According to r2SCAN+rVV10, GeZr3C3Sn [Pmm2] has a density of 5.548 g/cm³, a mean distance to the nearest neighbour of 2.224 Å, a lattice constant a of 3.526 Å, a lattice constant b of 3.632 Å, a lattice constant c of 11.71 Å and a mean distance from the Zr site to its first shell of neighbours of 2.185 Å.

At the rVV10 level, Mn5SbTe2 [I4/mmm] shows a density of 7.150 g/cm³, a mean distance to the nearest neighbour of 2.649 Å, a lattice constant a of 3.805 Å, a lattice constant c of 20.91 Å and a mean distance from the Mn site to its first shell of neighbours of 2.684 Å.

At the r²SCAN level, rhombohedral Cd2Zn3S4Te [R3m, #160] shows a density of 4.797 g/cm³, a mean distance to the nearest neighbour of 2.415 Å, a lattice constant a of 4.015 Å, a lattice constant c of 50.34 Å and a mean distance from the Cd site to its first shell of neighbours of 2.607 Å.

According to HSE06, monoclinic BaHfAs2O8 [C2/m, #12] has a density of 5.076 g/cm³, a mean distance to the nearest neighbour of 1.794 Å, a lattice constant a of 8.735 Å, a lattice constant b of 5.565 Å, a lattice constant c of 7.999 Å and a β of the conventional cell of 92.61 °.

At the r2SCAN+rVV10 level, trigonal Ta2Mo2S7Se [P3m1, #156] shows a density of 6.261 g/cm³, a mean distance to the nearest neighbour of 2.453 Å, a lattice constant a of 3.319 Å, a lattice constant c of 23.83 Å and a mean distance from the Mo site to its 6 nearest neighbours of 2.433 Å.

According to r²SCAN, tetragonal ZrAlSe [P4/nmm, #129] has a density of 5.488 g/cm³, a mean distance to the nearest neighbour of 2.720 Å, a lattice constant a of 3.704 Å, a lattice constant c of 8.698 Å and a mean distance from the Al site to its 4 nearest neighbours of 2.619 Å.

At the HSE06 level, KNaS [P63/mmc] shows a density of 2.010 g/cm³, a mean distance to the nearest neighbour of 2.942 Å, a lattice constant a of 4.708 Å and a mean distance from the Na site to its 3 nearest neighbours of 2.718 Å.

At the r²SCAN level, Heusler FeCo2Sn shows a density of 9.169 g/cm³, a mean distance to the nearest neighbour of 2.581 Å, a lattice constant a of 5.961 Å and a mean distance from the Sn site to its 8 nearest neighbours of 2.581 Å.